{"compound": "hexagonal ZrTa2", "space_group": "#194", "method": "DFT-PBEsol", "D(E) averaged from about 0.4 eV below to about 0.4 eV above E_F [states/eV per atom]": 1.319}
{"compound": "tetragonal Y2IrIn", "space_group": "#123", "system": "neutral antisite Y on the Ir sublattice, supercell of 32 atoms", "method": "r²SCAN+SOC", "D(E) averaged from about 0.4 eV below to about 0.4 eV above E_F [states/eV per atom]": 0.582}
{"compound": "monoclinic YFe4Ni8", "space_group": "#12", "system": "neutral Ni vacancy defect (14-fold site), supercell of 26 atoms", "method": "DFT-PBEsol", "remark": "doubtful: it relaxed to a cell whose proportions differ from the given one's by over 8%", "D(E) averaged from about 0.4 eV below to about 0.4 eV above E_F [states/eV per atom]": 1.085, "spin polarisation near the Fermi level [%]": -43.10, "total spin magnetic moment of the cell [μB]": 26.27, "highest spin magnetic moment among all atomic sites [μB]": 2.408}
{"compound": "TiSnSe4", "space_group": "P-1", "system": "Hf substituting for Sn, 1 in 4", "method": "HSE06+D3(BJ)", "remark": "doubtful: the cells may differ in a second way, such as a distortion that only some of them made, so their differences needn't come from the stated change", "D(E) averaged from about 0.4 eV below to about 0.4 eV above E_F [states/eV per atom]": 0.136}
{"compound": "tetragonal LaRuAsO", "space_group": "#129", "method": "DFT-HSE06", "D(E) averaged from about 0.4 eV below to about 0.4 eV above E_F [states/eV per atom]": 0.208}
{"compound": "monoclinic ordered PtS0.25Se1.25Te0.5", "space_group": "#6", "system": "neutral antisite S on the Pt sublattice (next to 4 Se and 2 Te), supercell of 24 atoms", "method": "r²SCAN+D3(BJ)", "D(E) averaged from about 0.4 eV below to about 0.4 eV above E_F [states/eV per atom]": 0.231}
{"compound": "rhombohedral Bi2AsSe", "space_group": "#166", "system": "neutral antisite As on the Bi sublattice, supercell of 28 atoms", "method": "vdW-DF3-opt2", "D(E) averaged from about 0.4 eV below to about 0.4 eV above E_F [states/eV per atom]": 0.483}
{"compound": "tetragonal Mg4Pt5Al", "space_group": "#123", "method": "DFT (LDA)", "D(E) averaged from about 0.4 eV below to about 0.4 eV above E_F [states/eV per atom]": 0.247}